DFT results

formula, symmetry, system, functional, result
Sc2SeS, R-3m, -, SOGGA, lowest Γ-point phonon frequency excluding acoustic modes (imaginary reported as negative) 175.0 cm⁻¹
tetragonal Mg2Y3Sc, P4/mmm, -3% uniaxial strain along [100], DFT (r2SCAN), lowest Γ-point phonon frequency excluding acoustic modes (imaginary reported as negative) 67.59 cm⁻¹
tetragonal ZrInSi2, P4/mmm, -, hybrid DFT (HSE06), lowest Γ-point phonon frequency excluding acoustic modes (imaginary reported as negative) 77.38 cm⁻¹
rhombohedral ZrPtSi2, R-3m, -, PET-OMat-S (machine-learned potential), lowest Γ-point phonon frequency excluding acoustic modes (imaginary reported as negative) 109.0 cm⁻¹
tetragonal Zn5Ag, P4/mmm, -, vdW-DF3-opt1, lowest Γ-point phonon frequency excluding acoustic modes (imaginary reported as negative) 29.91 cm⁻¹
RbNiSbF6, P3, -, DFT (r2SCAN), lowest Γ-point phonon frequency excluding acoustic modes (imaginary reported as negative) 74.25 cm⁻¹
orthorhombic Zn3Al, Cmmm, -, DFT (r2SCAN), lowest Γ-point phonon frequency excluding acoustic modes (imaginary reported as negative) 88.31 cm⁻¹; λ 0.499; 300 K electron mean free path 13.77 nm
Rh2ZnIn, P4/mmm, on the lattice of Rh2ZnAl, DFT (PBEsol), lowest Γ-point phonon frequency excluding acoustic modes (imaginary reported as negative) 170.5 cm⁻¹
cubic HfNH, F-43m, -, hybrid DFT (HSE06), lowest Γ-point phonon frequency excluding acoustic modes (imaginary reported as negative) 396.1 cm⁻¹
tetragonal RuAl2, I4/mmm, "-2.25% uniaxial strain along [110], other dimensions held", DFT (r2SCAN), lowest Γ-point phonon frequency excluding acoustic modes (imaginary reported as negative) 264.7 cm⁻¹
rhombohedral Pb3SnS4, R-3m, at 2 GPa, DFT (r2SCAN), lowest Γ-point phonon frequency excluding acoustic modes (imaginary reported as negative) 27.92 cm⁻¹
hexagonal YSi2, P6/mmm, -, DFT (r2SCAN), lowest Γ-point phonon frequency excluding acoustic modes (imaginary reported as negative) 130.1 cm⁻¹
rhombohedral AcRhH6, R-3m, -, hybrid DFT (HSE06), lowest Γ-point phonon frequency excluding acoustic modes (imaginary reported as negative) 80.10 cm⁻¹
C11b Zr2Pd, -, +4.5% shear strain between [110] and [001], hybrid DFT (HSE06), lowest Γ-point phonon frequency excluding acoustic modes (imaginary reported as negative) 102.5 cm⁻¹
tetragonal MgS, P42/mnm, -, DFT (PBEsol), lowest Γ-point phonon frequency excluding acoustic modes (imaginary reported as negative) 40.23 cm⁻¹; isotropic average of the lattice thermal conductivity tensor at 300 K 14.89 W/mK; lattice thermal conductivity perpendicular to the c axis at 300 K 13.39 W/mK; lattice thermal conductivity κ_L along c at 300 K 17.88 W/mK; average lattice thermal conductivity of the isotopically pure crystal at 300 K 15.29 W/mK
hexagonal ordered Mg0.5Zn0.5O, P63mc, -, DFT (PBEsol), lowest Γ-point phonon frequency excluding acoustic modes (imaginary reported as negative) 77.72 cm⁻¹; isotropic average of the lattice thermal conductivity tensor at 300 K 36.21 W/mK; lattice thermal conductivity perpendicular to the c axis at 300 K 42.25 W/mK; lattice thermal conductivity κ_L along c at 300 K 24.13 W/mK; average lattice thermal conductivity of the isotopically pure crystal at 300 K 39.30 W/mK